Relaxed structures from a DFT study of randomly placed Ti atoms on Ta sites in Ta (Im-3m); 6.0 per 100 lattice sites

They can include metastable forms, forms that only their symmetry keeps from distorting, and reference structures, such as a clean host or a free molecule. Many lattices were held, and may come from another functional. Learned potentials proposed many of the starting structures, and made any amorphous part.

A periodic cell (188 Ta and 12 Ti atoms), relaxed in PBEsol with the lattice free:
200
Lattice="-3.2679 -6.5454 -13.0624 3.2535 -13.0939 6.5363 -14.6962 -1.6503 4.9029" pbc="T T T"
Ta -4.902 -8.202 -11.43
Ta -6.541 -9.824 -9.789
Ta -3.268 -9.816 -9.791
Ta -6.532 -6.552 -9.792
Ta -3.273 -6.548 -9.797
Ta -1.64 -14.73 -8.163
Ta -8.168 -11.483 -8.161
Ta -4.904 -11.462 -8.173
Ta -1.64 -11.458 -8.163
Ta -14.7 -8.209 -8.162
Ta -11.435 -8.191 -8.162
Ta -8.167 -8.187 -8.161
Ta -4.903 -8.189 -8.161
Ta -1.638 -8.184 -8.165
Ta -4.899 -4.895 -8.164
Ta -6.54 -16.371 -6.527
Ta -3.278 -16.368 -6.541
Ta -13.066 -13.102 -6.522
Ta -9.807 -13.101 -6.524
Ta -6.537 -13.104 -6.527
Ta -3.275 -13.101 -6.528
Ta -16.339 -9.835 -6.524
Ta -13.066 -9.827 -6.528
Ta -9.801 -9.83 -6.532
Ta -6.537 -9.826 -6.527
Ta -3.272 -9.823 -6.528
Ta -13.067 -6.559 -6.529
Ta -9.796 -6.557 -6.539
Ta -6.535 -6.547 -6.531
Ta -3.272 -6.548 -6.529
Ta -8.161 -18.011 -4.896
Ti -4.91 -18.007 -4.899
Ta -1.661 -18.003 -4.894
Ta -4.91 -14.751 -4.893
Ta -14.709 -14.74 -4.894
Ta -11.44 -14.742 -4.896
Ta -8.174 -14.739 -4.91
Ta -1.644 -14.733 -4.878
Ta -14.703 -11.469 -4.908
Ta -11.436 -11.469 -4.893
Ta -8.17 -11.466 -4.893
Ta -4.906 -11.459 -4.887
Ta -1.642 -11.463 -4.892
Ta -14.7 -8.198 -4.895
Ta -11.432 -8.177 -4.891
Ta -8.17 -8.188 -4.888
Ta -4.903 -8.186 -4.891
Ta -1.639 -8.182 -4.896
Ta -8.184 -4.913 -4.89
Ta -4.899 -4.91 -4.896
Ta -1.637 -4.904 -4.89
Ta -9.81 -19.651 -3.258
Ta -6.545 -19.649 -3.256
Ta -13.076 -16.382 -3.261
Ta -9.808 -16.378 -3.261
Ta -6.543 -16.374 -3.256
Ta -3.28 -16.37 -3.254
Ta -0.014 -16.366 -3.26
Ta -13.07 -13.105 -3.26
Ta -9.804 -13.103 -3.263
Ta -6.541 -13.104 -3.26
Ta -3.277 -13.095 -3.261
Ta -0.008 -13.089 -3.256
Ta -13.066 -9.828 -3.264
Ta -6.539 -9.824 -3.258
Ta -3.269 -9.824 -3.26
Ta -0.006 -9.82 -3.263
Ta -16.329 -6.557 -3.262
Ta -13.067 -6.56 -3.257
Ta -6.535 -6.548 -3.26
Ta -3.271 -6.55 -3.266
Ta -6.529 -3.275 -3.265
Ta -3.269 -3.272 -3.27
Ta -9.803 -9.827 -3.247
Ta -9.799 -6.558 -3.244
Ta -11.434 -4.913 -1.65
Ta -14.713 -18.019 -1.624
Ta -11.443 -18.011 -1.626
Ta -8.176 -18.015 -1.61
Ta -4.913 -18.008 -1.637
Ta -14.706 -14.744 -1.624
Ta -11.442 -14.742 -1.625
Ta -8.178 -14.74 -1.623
Ta -4.892 -14.733 -1.623
Ti -1.647 -14.734 -1.632
Ta -14.704 -11.469 -1.623
Ta -11.441 -11.47 -1.625
Ta -8.169 -11.463 -1.63
Ta -4.906 -11.46 -1.625
Ta -1.645 -11.47 -1.63
Ta -14.696 -8.193 -1.628
Ta -11.436 -8.189 -1.632
Ta -8.169 -8.186 -1.632
Ta -4.905 -8.186 -1.629
Ta -1.637 -8.165 -1.626
Ta -14.696 -4.919 -1.627
Ta -8.166 -4.912 -1.631
Ta -4.883 -4.914 -1.628
Ti -1.634 -4.911 -1.636
Ta -1.632 -1.652 -1.633
Ta -13.077 -19.652 0.013
Ta -13.076 -16.38 0.011
Ta -9.81 -16.38 0.005
Ta -6.539 -16.373 0.002
Ta -3.279 -16.371 0.01
Ta -0.011 -16.359 0.011
Ta -13.074 -13.109 0.009
Ta -9.805 -13.092 0.004
Ta -6.541 -13.1 0.007
Ta -3.266 -13.094 0.013
Ti 0.001 -13.081 0.017
Ta -13.051 -9.829 0.007
Ti -9.806 -9.829 0.005
Ta -6.558 -9.822 0.005
Ta -3.266 -9.82 0.006
Ta -0.005 -9.831 0.017
Ta -13.049 -6.557 0.001
Ta -3.266 -6.551 0.005
Ti -9.803 -6.548 0.005
Ta -6.55 -6.549 0.005
Ta -0.001 -6.547 0
Ta -9.798 -3.292 0.006
Ta -6.527 -3.28 0.004
Ta -3.272 -3.274 0.002
Ta 0.016 -3.271 -0.001
Ta -0.003 -0.005 0
Ta -11.427 -18.013 1.645
Ti -8.177 -18.012 1.644
Ta -8.173 -14.752 1.643
Ta -11.441 -14.74 1.641
Ta -4.908 -14.732 1.641
Ta -1.645 -14.733 1.634
Ta 1.621 -14.73 1.637
Ta -11.444 -11.467 1.645
Ta -8.17 -11.462 1.643
Ta -4.906 -11.459 1.635
Ta -1.652 -11.462 1.633
Ta -14.692 -8.194 1.633
Ta -11.441 -8.191 1.643
Ta -8.172 -8.189 1.641
Ta -4.905 -8.19 1.648
Ta -1.64 -8.167 1.629
Ta -14.696 -4.916 1.632
Ta -8.17 -4.916 1.638
Ta -4.884 -4.919 1.634
Ti -1.632 -4.915 1.639
Ta -8.165 -1.646 1.632
Ta -4.896 -1.629 1.63
Ta -11.439 -4.917 1.659
Ta -13.082 -16.38 3.272
Ta -9.812 -16.374 3.28
Ta -6.541 -16.367 3.277
Ta -13.071 -13.104 3.271
Ta -9.808 -13.101 3.287
Ta -6.544 -13.098 3.27
Ta -3.273 -13.095 3.272
Ta -0.008 -13.079 3.258
Ta -13.069 -9.829 3.274
Ta -9.807 -9.828 3.259
Ta -6.545 -9.828 3.263
Ta -3.251 -9.823 3.265
Ti -0.013 -9.821 3.267
Ta -13.088 -6.562 3.265
Ta -9.797 -6.558 3.251
Ta -6.538 -6.551 3.266
Ta -3.269 -6.555 3.266
Ta -0.005 -6.568 3.27
Ta -13.069 -3.281 3.267
Ta -9.797 -3.281 3.267
Ta -6.535 -3.283 3.267
Ta -11.459 -14.743 4.905
Ta -8.174 -14.738 4.904
Ta -4.913 -14.737 4.904
Ta -1.643 -14.733 4.908
Ta -11.443 -11.466 4.899
Ta -8.173 -11.461 4.902
Ta -1.645 -11.463 4.92
Ta 1.622 -11.458 4.906
Ta -4.909 -11.446 4.9
Ta -11.442 -8.18 4.9
Ta -8.16 -8.193 4.9
Ti -4.903 -8.193 4.899
Ta -1.655 -8.189 4.903
Ti -11.44 -4.925 4.898
Ta -8.184 -4.922 4.898
Ta -9.814 -16.362 6.54
Ta -13.049 -13.105 6.54
Ti -9.814 -13.103 6.538
Ta -6.558 -13.098 6.537
Ta -3.275 -13.1 6.535
Ta -0.007 -13.099 6.536
Ta -13.072 -9.83 6.533
Ta -9.807 -9.845 6.538
Ta -6.542 -9.83 6.538
Ta -13.088 -6.565 6.539
Ta -11.445 -14.747 8.178
Ta -8.178 -14.745 8.176
Ta -11.462 -11.468 8.173
Ta -8.173 -11.466 8.17
Ta -9.809 -13.106 9.791

A periodic cell (188 Ta and 12 Ti atoms), relaxed in PBEsol with the lattice free:
200
Lattice="-0.0146 -6.5391 -13.0707 -13.0643 -6.5421 3.2546 -6.5549 13.1062 -6.5565" pbc="T T T"
Ta -8.217 4.933 -18.003
Ta -13.103 3.28 -16.372
Ta -9.83 3.293 -16.361
Ta -6.562 3.294 -16.361
Ta -6.567 6.568 -16.357
Ta -17.997 1.66 -14.761
Ta -17.994 -1.609 -14.741
Ta -14.73 -1.615 -14.734
Ta -11.459 -1.619 -14.725
Ta -8.194 -1.625 -14.725
Ta -4.924 -1.642 -14.717
Ta -14.728 1.662 -14.734
Ta -11.461 1.659 -14.728
Ta -8.196 1.652 -14.728
Ta -4.924 1.654 -14.721
Ta -11.464 4.929 -14.746
Ta -8.201 4.931 -14.73
Ta -4.928 4.93 -14.722
Ta -16.361 -3.253 -13.101
Ta -13.092 -3.258 -13.096
Ta -9.822 -3.265 -13.09
Ta -6.556 -3.278 -13.086
Ta -3.285 -3.269 -13.08
Ta -16.362 0.025 -13.1
Ta -13.091 0.023 -13.109
Ta -9.823 0.019 -13.092
Ta -6.555 0.015 -13.089
Ta -3.289 0.006 -13.085
Ta -16.363 3.296 -13.103
Ta -13.095 3.292 -13.097
Ta -9.826 3.293 -13.092
Ta -6.558 3.292 -13.086
Ta -9.825 6.566 -13.093
Ta -6.56 6.562 -13.09
Ta -14.716 -8.173 -11.459
Ta -11.451 -8.188 -11.472
Ta -8.173 -8.181 -11.451
Ta -14.719 -4.895 -11.461
Ta -11.452 -4.897 -11.459
Ta -8.186 -4.9 -11.453
Ta -4.913 -4.914 -11.457
Ta -14.721 -1.618 -11.465
Ta -11.454 -1.621 -11.461
Ta -8.186 -1.626 -11.456
Ta -4.919 -1.631 -11.45
Ta -4.92 1.646 -11.451
Ta -17.994 1.66 -11.452
Ta -14.726 1.658 -11.461
Ta -11.458 1.654 -11.458
Ta -8.19 1.651 -11.454
Ta -14.727 4.933 -11.46
Ta -11.46 4.931 -11.456
Ta -8.19 4.929 -11.454
Ta -8.175 8.2 -11.456
Ti -4.907 -8.181 -11.45
Ta -1.65 -4.906 -11.446
Ta -1.649 -1.632 -11.444
Ta -4.923 4.939 -11.433
Ta -13.084 -9.809 -9.822
Ta -9.805 -9.807 -9.818
Ta -13.084 -6.537 -9.824
Ta -9.812 -6.538 -9.819
Ta -6.548 -6.536 -9.826
Ta -3.279 -6.534 -9.81
Ta -16.353 -3.254 -9.828
Ta -13.084 -3.259 -9.822
Ta -9.817 -3.265 -9.821
Ta -6.549 -3.268 -9.819
Ta -3.283 -3.273 -9.816
Ta -16.359 0.018 -9.827
Ta -13.09 0.016 -9.82
Ta -9.817 0.012 -9.822
Ta -6.548 0.012 -9.817
Ta -3.28 0.009 -9.811
Ta -16.358 3.298 -9.83
Ta -13.093 3.292 -9.822
Ta -9.821 3.289 -9.823
Ta -6.553 3.285 -9.821
Ta -3.284 3.285 -9.813
Ta -13.09 6.567 -9.811
Ta -9.821 6.579 -9.823
Ta -6.564 6.559 -9.818
Ta -6.575 9.856 -9.814
Ta -11.445 -8.174 -8.185
Ta -8.171 -8.175 -8.181
Ta -14.714 -4.896 -8.189
Ta -11.447 -4.9 -8.185
Ta -8.18 -4.901 -8.181
Ta -4.91 -4.902 -8.172
Ta -1.641 -4.904 -8.17
Ta -14.721 -1.619 -8.19
Ta -11.448 -1.625 -8.188
Ta -8.179 -1.628 -8.181
Ta -4.912 -1.63 -8.176
Ta -1.645 -1.632 -8.17
Ta -8.183 1.649 -8.18
Ti -17.989 1.661 -8.19
Ta -14.736 1.655 -8.188
Ta -11.453 1.653 -8.185
Ta -4.915 1.656 -8.179
Ta -17.988 4.915 -8.197
Ta -14.728 4.927 -8.194
Ta -11.455 4.927 -8.192
Ta -8.174 4.928 -8.185
Ti -4.919 4.921 -8.182
Ta -11.457 8.204 -8.196
Ta -8.19 8.199 -8.187
Ta -4.922 8.184 -8.2
Ta -13.074 -9.813 -6.554
Ta -13.077 -6.538 -6.552
Ta -16.345 0.014 -6.557
Ta -16.349 3.295 -6.553
Ta -13.085 3.301 -6.553
Ta -9.818 3.287 -6.552
Ta -16.345 6.563 -6.567
Ti -13.084 6.565 -6.563
Ta -9.835 6.564 -6.556
Ta -6.55 6.563 -6.55
Ta -9.823 9.836 -6.584
Ta -6.552 9.835 -6.56
Ta -9.814 -6.539 -6.546
Ta -6.543 -6.539 -6.542
Ta -13.081 -3.259 -6.549
Ta -9.811 -3.263 -6.546
Ta -6.542 -3.263 -6.543
Ta -3.273 -3.268 -6.522
Ta -0.009 -3.266 -6.533
Ta -13.086 0.009 -6.55
Ta -9.816 0.01 -6.534
Ta -6.544 0.009 -6.548
Ta -3.277 0.008 -6.537
Ta -6.55 3.28 -6.545
Ta -3.276 3.278 -6.539
Ta -11.441 -8.176 -4.908
Ta -14.712 -4.899 -4.917
Ta -11.44 -4.899 -4.91
Ta -8.173 -4.899 -4.905
Ta -4.912 -4.904 -4.902
Ta -14.726 -1.623 -4.92
Ta -11.444 -1.627 -4.905
Ta -8.173 -1.632 -4.909
Ta -4.912 -1.626 -4.909
Ta -1.638 -1.63 -4.907
Ta -8.175 1.647 -4.915
Ta -4.912 1.639 -4.895
Ta -1.645 1.64 -4.906
Ta -14.715 1.653 -4.923
Ta -11.45 1.651 -4.918
Ta -17.98 4.941 -4.933
Ta -14.722 4.925 -4.928
Ta -11.447 4.913 -4.921
Ta -8.187 4.919 -4.918
Ta -4.919 4.916 -4.928
Ta -14.739 8.209 -4.934
Ta -11.443 8.221 -4.932
Ta -8.189 8.196 -4.926
Ta -4.917 8.196 -4.919
Ta -13.072 -6.537 -3.262
Ta -9.808 -6.54 -3.27
Ta -13.077 -3.265 -3.283
Ta -9.808 -3.259 -3.274
Ta -6.525 -3.264 -3.27
Ti -3.27 -3.263 -3.266
Ta -16.348 0.014 -3.29
Ta -13.072 0.006 -3.288
Ti -9.8 0.014 -3.287
Ta -6.565 0.002 -3.267
Ta -3.253 -0.016 -3.276
Ta -16.352 3.291 -3.299
Ta -13.08 3.297 -3.293
Ta -9.813 3.268 -3.286
Ta -6.545 3.28 -3.284
Ta -3.271 3.282 -3.279
Ta -16.334 6.561 -3.301
Ti -13.084 6.567 -3.296
Ta -9.832 6.561 -3.291
Ta -6.543 6.554 -3.287
Ta -3.279 6.55 -3.281
Ta -14.691 -1.631 -1.652
Ta -11.448 1.637 -1.651
Ti -4.903 1.635 -1.653
Ta -14.706 1.65 -1.66
Ta -11.431 -4.882 -1.631
Ta -8.17 -4.896 -1.641
Ti -11.444 -1.643 -1.636
Ta -8.178 -1.641 -1.644
Ta -4.903 -1.623 -1.63
Ta -1.638 -1.633 -1.627
Ta -8.168 1.649 -1.65
Ta -1.648 1.637 -1.638
Ti -13.082 -6.546 -0.021
Ta -13.082 -3.281 -0.015
Ta -9.79 -3.268 -0.014
Ta -6.541 -3.273 -0.013
Ta -13.075 0.008 -0.018
Ta -9.784 0.005 -0.023
Ti -6.559 0.007 -0.012
Ta -3.266 0.003 -0.011
Ta -0.003 -0.002 -0.015
Ti -11.413 -4.9 1.624

A periodic cell (188 Ta and 12 Ti atoms), relaxed in PBEsol with the lattice free:
200
Lattice="-0.002 -6.5454 13.0772 0.0022 -13.0845 -6.5354 16.3246 -0.0012 -0.003" pbc="T T T"
Ta 1.648 -11.444 -4.903
Ti 4.9 -11.444 -4.903
Ta 8.151 -11.447 -4.917
Ta 11.429 -11.449 -4.906
Ta 14.69 -11.433 -4.91
Ta 0.001 -13.082 -3.269
Ta 3.267 -13.078 -3.266
Ta 6.537 -13.084 -3.27
Ta 9.795 -13.081 -3.271
Ta 13.058 -13.081 -3.271
Ta 0.003 -9.802 -3.264
Ta 3.259 -9.808 -3.27
Ta 6.533 -9.811 -3.271
Ta 9.8 -9.812 -3.274
Ta 13.061 -9.811 -3.268
Ti 0.009 -6.544 -3.252
Ta 3.246 -6.546 -3.27
Ta 13.066 -6.546 -3.266
Ta 1.637 -14.72 -1.633
Ta 4.901 -14.722 -1.632
Ta 8.163 -14.721 -1.634
Ta 11.427 -14.721 -1.639
Ta 14.693 -14.724 -1.64
Ta 1.632 -11.442 -1.635
Ta 4.899 -11.447 -1.644
Ta 8.162 -11.446 -1.63
Ta 11.431 -11.447 -1.637
Ta 14.695 -11.446 -1.627
Ta 1.633 -8.182 -1.63
Ta 4.897 -8.179 -1.631
Ta 8.163 -8.177 -1.632
Ta 11.434 -8.177 -1.634
Ta 14.691 -8.178 -1.632
Ta 1.634 -4.907 -1.627
Ta 4.899 -4.91 -1.633
Ta 8.16 -4.918 -1.637
Ta 11.433 -4.915 -1.637
Ta 14.69 -4.909 -1.642
Ta 6.531 -16.357 0.004
Ta 9.796 -16.356 0.008
Ta 13.062 -16.358 0.005
Ta 0.004 -13.086 -0.005
Ta 3.265 -13.082 0.003
Ta 6.532 -13.086 0.005
Ta 9.799 -13.081 0.005
Ta 13.057 -13.087 -0.003
Ta 0.002 -9.811 -0.007
Ta 3.258 -9.813 0.001
Ta 6.531 -9.818 0.016
Ta 9.803 -9.818 0
Ta 13.064 -9.811 -0.011
Ta 0.007 -6.546 -0.016
Ta 3.262 -6.548 0.015
Ta 6.53 -6.545 -0.001
Ta 9.798 -6.537 -0.002
Ta 13.06 -6.543 -0.008
Ta 0.003 -3.276 0.002
Ta 3.266 -3.273 0.001
Ta 6.544 -3.268 -0.001
Ti 9.793 -3.272 -0.004
Ta 13.047 -3.277 -0.005
Ta 6.531 -0.002 -0.001
Ta 9.794 -0.012 0
Ta 1.634 -14.719 1.638
Ta 4.899 -14.72 1.638
Ta 8.161 -14.721 1.639
Ta 14.694 -14.709 1.631
Ta 8.165 -11.452 1.639
Ti 14.693 -11.455 1.622
Ta 1.612 -11.447 1.636
Ta 4.894 -11.448 1.639
Ta 11.449 -11.448 1.632
Ta 1.61 -8.188 1.633
Ta 4.9 -8.182 1.63
Ta 8.163 -8.179 1.633
Ta 11.447 -8.181 1.634
Ti 14.695 -8.175 1.633
Ta 1.632 -4.909 1.634
Ta 4.902 -4.916 1.632
Ta 8.159 -4.915 1.635
Ta 11.429 -4.914 1.635
Ta 14.692 -4.923 1.635
Ta 1.634 -1.637 1.635
Ta 4.901 -1.624 1.634
Ta 8.159 -1.633 1.636
Ta 11.427 -1.636 1.632
Ta 14.691 -1.638 1.631
Ta 11.428 -14.719 1.652
Ta 3.263 -16.353 3.276
Ta 6.53 -16.358 3.272
Ta 9.798 -16.354 3.269
Ta 13.062 -16.353 3.27
Ta 16.32 -16.352 3.271
Ta 3.258 -13.086 3.273
Ta 6.532 -13.074 3.274
Ta 9.802 -13.083 3.272
Ta 13.059 -13.087 3.267
Ta 16.322 -13.09 3.268
Ta 3.267 -9.807 3.272
Ti 6.53 -9.817 3.269
Ta 9.795 -9.823 3.271
Ta 13.065 -9.823 3.269
Ta 16.318 -9.818 3.268
Ti 3.26 -6.554 3.269
Ta 6.517 -6.562 3.267
Ta 9.8 -6.551 3.268
Ta 0.016 -6.548 3.278
Ta 13.056 -6.548 3.271
Ta 0.002 -3.276 3.27
Ta 3.268 -3.284 3.267
Ta 6.53 -3.27 3.266
Ta 9.793 -3.271 3.255
Ta 13.058 -3.275 3.265
Ta 1.629 -17.991 4.909
Ta 4.913 -17.99 4.921
Ti 8.164 -17.992 4.907
Ta 11.412 -17.98 4.906
Ta 14.691 -17.995 4.906
Ta 1.626 -14.714 4.909
Ta 4.894 -14.718 4.907
Ta 8.178 -14.733 4.906
Ti 11.434 -14.716 4.908
Ta 14.675 -14.705 4.919
Ta 1.605 -11.451 4.907
Ta 4.892 -11.452 4.908
Ta 8.165 -11.451 4.906
Ta 11.452 -11.47 4.905
Ti 14.693 -11.453 4.907
Ta 1.623 -8.192 4.908
Ta 4.896 -8.185 4.908
Ta 8.164 -8.181 4.903
Ta 11.431 -8.184 4.9
Ta 14.693 -8.2 4.889
Ta 1.63 -4.91 4.905
Ta 4.9 -4.912 4.903
Ta 8.161 -4.914 4.897
Ta 11.426 -4.911 4.899
Ta 14.693 -4.908 4.9
Ta 0.001 -19.625 6.542
Ta 13.057 -19.628 6.538
Ta 0 -16.352 6.539
Ta 3.258 -16.35 6.539
Ta 6.531 -16.351 6.54
Ta 13.058 -16.358 6.538
Ta 9.797 -16.35 6.546
Ta 3.252 -13.086 6.539
Ta 6.531 -13.09 6.539
Ta 9.802 -13.084 6.539
Ta 13.068 -13.084 6.546
Ta 16.318 -13.09 6.542
Ta 0.001 -9.818 6.539
Ta 3.254 -9.821 6.539
Ta 6.53 -9.819 6.524
Ta 9.803 -9.823 6.533
Ta 13.057 -9.818 6.536
Ta 3.262 -6.551 6.524
Ta 9.798 -6.55 6.537
Ta 13.059 -6.552 6.537
Ta 16.32 -6.551 6.536
Ta 6.531 -6.546 6.538
Ta 0 -3.271 6.538
Ta 3.264 -3.273 6.539
Ta 1.615 -14.72 8.17
Ta 4.898 -14.734 8.175
Ta 8.161 -14.722 8.173
Ta 11.447 -14.72 8.156
Ti 14.683 -14.737 8.164
Ta 1.615 -11.452 8.172
Ta 4.896 -11.45 8.172
Ta 8.16 -11.452 8.17
Ta 11.449 -11.454 8.175
Ti 14.685 -11.436 8.177
Ta 1.631 -8.186 8.174
Ta 4.897 -8.184 8.171
Ta 8.161 -8.182 8.17
Ta 11.426 -8.185 8.175
Ta 14.69 -8.198 8.177
Ta 1.633 -4.91 8.17
Ta 4.901 -4.911 8.17
Ta 8.162 -4.909 8.186
Ta 11.422 -4.911 8.174
Ta 14.688 -4.911 8.173
Ta 6.532 -13.09 9.805
Ta 9.799 -13.09 9.805
Ta 0.003 -9.824 9.816
Ta 3.26 -9.82 9.809
Ta 6.53 -9.816 9.81
Ta 9.796 -9.818 9.818
Ta 13.057 -9.819 9.813
Ta 3.265 -6.543 9.812
Ta 6.53 -6.547 9.81
Ta 9.796 -6.547 9.805
Ta 13.055 -6.545 9.806
Ta 16.321 -6.543 9.807
Ta 1.63 -8.183 11.444
Ta 4.895 -8.181 11.441
Ta 8.157 -8.166 11.439
Ta 11.429 -8.183 11.437
Ta 14.691 -8.185 11.444
Ta 3.264 -6.544 13.076
